formula; symmetry; system; experiment; method; remark; work function [eV]
MgYGa(101̄0) surface; P6̄2m, hexagonal; 6.2 Å thick film; -; LDA; -; 3.24
L12 Ni₃Fe(111) surface; Pm3̄m, cubic; 6.1 Å thick film; -; vdW-DF-cx; -; 4.84
CoNiGeSi; Pmm2; (110) surface, 8.9 Å film; -; LDA; -; 5.03
W₂MoSi₆(100) surface; C2/m, monoclinic; 15.7 Å thick film; -; PBEsol; -; 4.47
Ta₂W₂Mo(010) surface; Cm, monoclinic; 9.0 Å thick film; -; r2SCAN+rVV10; -; 4.83
RuNi; -; (110)-oriented film, slab thickness ca. 9 Å, Miller indices {100} referred to the underlying cubic lattice; -; PW91; -; 4.54
TaNbC(112̄0) surface; P3m1, trigonal; 6.2 Å thick film; -; PBEsol; -; 3.56
Fe2PCl; -; Si substituting for P in a sheet, 11.1% Si; -; PBEsol; doubtful; 5.36
PdNiGe; P4/nmm; (100) surface, 5.4 Å film; -; PBE; -; 4.43
NbTi(100) surface; Cmmm, orthorhombic; 9.7 Å thick film; -; r2SCAN; -; 3.49
Ti2HgSn; Pmmm; (110) surface, 7.3 Å film; -; PBEsol; -; 4.28
RuRhCoAl₃(010) surface; Amm2, orthorhombic; 8.3 Å thick film; -; LDA; -; 5.02
CaF2-type CoSi₂(111) surface; -; 9.3 Å thick film; CoSi2 (Fm-3m): work function = 4.4 eV; PBE; -; 5.18
RuIr(110) surface; P4/mmm, tetragonal; 11.4 Å thick film; -; r2SCAN; -; 5.30
PtPdGe2; Pmc21; (010) surface, 18.4 Å film; -; BLYP; -; 4.30
hexagonal HfB₂(112̄0) surface; -; 6.3 Å thick film; HfB2 (P6/mmm): work function = 3.83 eV; r2SCAN; -; 4.29